First-principles data

Task: estimate the rev-vdW-DF2 result for the band of the antisymmetric deformation of CH3 bonded to C (4 modes per cell) at the reacting site after the step O-H* + Hf(MeCp)2Me(OMe) → O-Hf(MeCp)2(OMe)* + CH4 on hydroxylated (101) face of α-cristobalite SiO₂ with 4.9 OH nm⁻² present as single silanols (1.6 nm² surface cell) (remark: not checked against measurements; the product may have lower forms).
Answer: infrared intensity (per cell, field normal to the surface) 6.4 km/mol

Task: estimate the DFT-PBEsol result for the band of the N-C stretch of CH2 bonded to C and N (mixed with the N-C stretch of CH3 bonded to N; the higher in wavenumber of 2 such; 2 modes per cell) at the reacting site after the step Hf(NEtMe)4 → Hf(NEtMe)3* + NEtMe* on p(2×2) asymmetric-dimer phase of bare Si(100) (1.2 nm² surface cell) (remark: not checked against measurements; the product may have lower forms).
Answer: infrared intensity (per cell, field normal to the surface) 8.6 km/mol